We ran TM on BaAgSn3 (I4mm) and found that its DOS within ~0.2 eV of EF is 0.252 states/eV per atom.
We ran HSE06 hybrid DFT on Au2ZrAl (P4/mmm) (remark: doubtful) and found that its DOS within ~0.2 eV of EF is 0.531 states/eV per atom and its average Fermi velocity is 6.584 10⁵ m/s.
We ran MACE-MPA-0 (machine-learned potential) on B7N5P2 (I-4m2) (remark: doubtful: it relaxed to a cell whose proportions differ from the given one's by over 8%) and found that its formation energy per atom is -0.7 eV/atom.
We ran rev-vdW-DF2 on 1T-HfS2 (P-3m1) (-3% uniaxial strain along [11-20]) and found that its computed smallest direct gap is 1.565 eV.
When Cs3RbK2Au3Cl3 (Cm) is calculated with GGA-PBEsol, the me* is 0.43 mₑ.
We ran GGA-PBEsol on BaTaNbO6 (Cm) (+1.5% uniaxial strain along [001]) and found that its static dielectric constant is 16.
We ran r2SCAN+SOC on CuAsS (P-3m1) (-2.4% biaxial strain in the (10-10) plane, other dimensions held) and found that its DOS within ~0.2 eV of EF is 0.247 states/eV per atom, its energy difference ΔE with respect to the unstrained lattice is 12.99 meV per atom and its mean biaxial stress (tension positive) is -4.842 GPa.
We ran SevenNet-l3i5 (machine-learned potential) on Al4PAsSb2 (P-4m2) and found that its lowest optical-branch frequency at the BZ center (negative for an imaginary mode) is 62.88 cm⁻¹.
When Co4NiAu (P4/mmm) is calculated with HSE06 hybrid DFT, the computed energy gap is 0.0 eV.
When LaRu2Si2N (I4/mmm) (-1.5% uniaxial strain along [110]) is calculated with HSE12s, the computed energy gap is 0.0 eV.
When Nb7Au (P4/mmm) is calculated with HSE06 hybrid DFT (remark: without LO-TO splitting), the highest-frequency Γ mode without LO–TO splitting is 248 cm⁻¹.
We ran DFT-LDA on HfPdCu (I4mm) and found that its DOS within ~0.2 eV of EF is 0.405 states/eV per atom and its average Fermi velocity is 4.922 10⁵ m/s.
When ZrAuIn (F-43m) (-0.75% biaxial strain in the (111) plane) is calculated with DFT-LDA, the energy difference ΔE with respect to the unstrained lattice is 2.089 meV per atom and the mean biaxial stress (tension positive) is -1.826 GPa.
When Fe5Ga (Cmmm) is calculated with MS-PBEl, the DOS within ~0.2 eV of EF is 0.594 states/eV per atom, the spin polarization near the Fermi level is -20.35 % and the largest atomic spin magnetic moment is 2.586 μ_B.
We ran PET-OMat-S (machine-learned potential) on LiRuCl6 (P-1) and found that its formation energy per atom is -0.9 eV/atom.
When Li2SrTiO4 (I-42m) (on the lattice of Li2BaTiO4) is calculated with sX-LDA, the computed smallest direct gap is 6.621 eV.
We ran DFT-LDA on W4Nb3 (R3m) and found that its atomic volume is 16 Å3/atom.
When BeZnTe2 (Pmn21) (-2.4% uniaxial strain along [001]) is calculated with r2SCAN0, the computed energy gap is 3.4 eV.
We ran r2SCAN meta-GGA on Cu2Ga2SSe3 (C2) and found that its me* is 0.10 mₑ.
When La3LuAg4O4 (I4mm) is calculated with SevenNet-l3i5 (machine-learned potential), the formation energy per atom is -1.9 eV/atom.
We ran GGA-PBEsol on NbPdPt (Imm2) (on the lattice of NbCoPd) and found that its DOS within ~0.2 eV of EF is 0.570 states/eV per atom and its average Fermi velocity is 4.269 10⁵ m/s.
When Ca2SF2 (P-3m1) (+3% shear strain between [0001] and [1-100]) is calculated with HSEsol, the computed energy gap is 4.6 eV.
When Pt4Pd4MgCd (C2/m) is calculated with PET-OMat-S (machine-learned potential), the B0 is 167 GPa.
We ran PBEsol+D3(BJ)+SOC on NaCuAl2Se4 (I-4) and found that its computed smallest direct gap is 1.274 eV.